At the r²SCAN+rVV10 level, the reaction C2H5O* + H2 → EtOH + H* at a full inhibitor layer of ethanol (bound by EtOH + OH* → C2H5O* + H2O; 3.4 per nm²) on amorphous WO3 with 4.1 OH per nm² (a model of tungsten's native oxide) (1.46 nm² cell) (remark: one patch of a glass that a learned potential made) shows a length of the new H-W bond in the product of 1.70 Å.